Crystal  Symmetry  Case  Theory  Remark  Result
interstitial O near the interface of HfO2 on Ge(001)  -  0.5 Å into the Ge from interface 1, the upper (001) face of Ge against HfO2, bonded to 2 Ge at charge +2, bonded to 1 Ge + 1 Hf at charge -2  HISS  one site in one model; includes a wider rearrangement of the stack; the defect moves or rebonds away from this site; not converged with the cell's size; its depth differs with its charge; the same calculation in HSE06 missed its lab check  U_eff = E(q+1) + E(q−1) − 2E(q) at q = 0 1.67 eV; U_eff = E(q+1) + E(q−1) − 2E(q) at q = -1 -1.42 eV
galena (PbS)  Fm-3m  N interstitial  hybrid DFT (HSE06)  a lower state may be missing; spin-orbit coupling matters here, and is left out; a charge may not be stable; a less sure level; this method missed its lab check  charge-state transition level (+1/0) referenced to the VBM 0.02 eV; charge-state transition level (+1/0) under the CBM 0.79 eV; charge-state transition level (0/-1) referenced to the VBM 0.12 eV; charge-state transition level (0/-1) under the CBM 0.69 eV
amorphous ternary oxide containing indium and zinc in a mole ratio of 1 to 3  -  Zn atom (bonded to 5 O at 1.96 to 2.16 Å), defect-free, melt-quenched sample 6  HSE06 on r2SCAN geometries  such values missed their lab check; a learned potential made the glass  ⁶⁷Zn quadrupolar coupling constant C_Q 25.5 MHz
thermal CpCo(CO)2/H<sub>2</sub>O<sub>2</sub> process depositing Co on Co(0001)  -  doses: 10 Pa for 2 s then 100 Pa for 10 s, with 5 s purges  a mean-field microkinetic model on RPBE//rev-vdW-DF2 (worse than guessing on published processes)  this model missed its lab check; the model has no sink for the precursor's carbon, so any that stays limits growth; no sign that the precursor is stable  maximum ALD window temperature in a 50–400 °C scan 400 °C
reaction Ir(MeCp)(chd)* → Ir(chd)* + (MeCp)* on Ir(211) precovered with 5.5 H per nm²  -  1.82 nm² cell, chd: 1,3-cyclohexadiene  optB88-vdW//rev-vdW-DF2  the same calculation in rev-vdW-DF2 missed its lab check on clean surfaces' barriers; an adsorbate's ring lies on the surface, and has nearly left its metal  intrinsic activation energy of the surface step, from the adsorbed reactant 0.23 eV
ZrC  Fm-3m  Bi diffusion by exchange with a vacancy, substitutional on the Zr site, paired with V_Zr  PBEsol on r2SCAN geometries  not checked against measurements; an upper bound; a lower path may be missing; activation energies built on it missed their lab check  migration barrier in all three dimensions 6.33 eV; highest saddle-point energy for solute jumps, relative to the most stable solute–vacancy pair 5.02 eV
Mo(NH<sub>2</sub>)Br<sub>4</sub>* + H* → Mo(NH<sub>2</sub>)Br<sub>3</sub>* + HBr* on the Mo/N-terminated β-Mo<sub>2</sub>N(001) surface  -  -  harmonic transition-state theory on rev-vdW-DF2  this method missed its lab check on barriers; the path's real top is probably higher; only an estimate, as no saddle converged  lg(k<sub>f</sub>/s⁻¹) at 200 °C, site-normalised, unit coverages -10.9; lg(k<sub>f</sub>/s⁻¹) at 300 °C, site-normalised, unit coverages -6.5; lg(k<sub>f</sub>/s⁻¹) at 400 °C, site-normalised, unit coverages -3.4; log10 of the site-normalized backward rate constant in s⁻¹ at unit coverages, 300 °C 4.2
magnesium-doped HfO<sub>2</sub> in the polar Pca2_1 phase, Mg on 6.25% of cation sites with compensating V_O on 3.12% of O sites  -  biaxially strained (-2%) (111) film, single Hf<sub>30</sub>Mg<sub>2</sub>O<sub>62</sub> SQS, coherent polarization reversal through the tetragonal structure  r2SCAN+rVV10  not checked against measurements; the tetragonal structure is distorted  energy barrier to polarisation reversal, ΔE<sub>b</sub> 40.1 meV per formula unit; energy offset of the reversed-polarization state from the starting state, without dopant migration 12.2 meV per formula unit; P<sub>s</sub> along c (ΔP/2) 48.2 μC cm⁻²; spontaneous polarization in the film thickness direction 28.8 μC cm⁻²